(101) ordered Sr0.75Ca0.25HfO3 surface (space group P4/mmm, #123) by r²SCAN (remark: perhaps lowered by a distortion) => surface formation energy 1.28 J/m^2
ErMoF6 (space group P312, #149) by r2SCAN+U => ρ_calc 5.25 g/cc, energy relative to the most stable decomposition products 61 meV per atom
Tb3Be2Ge4 (space group C2/m, #12) by r²SCAN => bulk elastic modulus 90 GPa
TlSe-type TlInS2 by DD-RSH-CAM with spin-orbit coupling => theoretical DD-RSH-CAM minimum direct gap minus fundamental gap 0.00 eV
(010) FeCo6Al5 surface (space group Cmmm, #65) by RPBE (remark: on (010), next to Al and Co) => activation barrier Ea for N2(ads) dissociation calculated with the RPBE functional 2.42 eV, RPBE activation energy for N2 dissociation from the gas phase 2.07 eV, final-state energy EFS for N2 dissociation (adjacent fragments, RPBE) 0.40 eV, transition-state energy ETS for dissociative adsorption of N2 with the RPBE functional 2.075 eV
(111) Th2Al surface (space group I4/mcm, #140) by r²SCAN => surface formation energy 1.33 J/m^2
ScIn2Se4 (space group R-3m, #166) by r2SCAN+rVV10 => ρ_calc 5.12 g/cc, energy relative to the most stable decomposition products 107 meV per atom, cohesive energy of the solid 3.93 eV/atom, N(EF) 0.53 per eV per atom
Ta3AlC (space group Cmcm, #63) by r²SCAN => mean atomic volume 14.8 A^3/atom